When monoclinic BrH2O2Tm (P21/m, no. 11) is calculated with r²SCAN+rVV10 (remark: 4f levels left out), the calculated least direct gap is 4.45 eV.